Simulation summary

## a 4-atom Ti cluster on β-Si3N4(10-10) with 4.5 NH2 and 4.5 NH per nm², unreacted with the surface
PBEsol results
remark: the same calculation in r2SCAN+rVV10 missed its lab check; may include a change of the surface itself; rests on an intact structure that is metastable against reacting with the surface; the flat form isn't level
heaped or upright form energy, taken relative to the flat-lying form: 0.06 eV

## 3-atom Sn cluster on CH3-covered Si(111) with full coverage of one CH3 on each top-layer Si atom, unreacted with the surface
rev-vdW-DF2 results
remark: the same calculation in r2SCAN+rVV10 missed its lab check; may include a change of the surface itself
heaped or upright form energy, taken relative to the flat-lying form: 0.01 eV

## antimony cluster (n = 5) on a bare TiC(100) substrate, unreacted with the surface
RPBE results
remark: the same calculation in r2SCAN+rVV10 missed its lab check
heaped or upright form energy, taken relative to the flat-lying form: 0.91 eV

## Pd_3 on the (101) surface of α-cristobalite SiO2 bearing 4.9 F atoms per nm², unreacted with the surface
r²SCAN+rVV10 results
remark: this method missed its lab check; the flat form isn't level
heaped or upright form energy, taken relative to the flat-lying form: -0.27 eV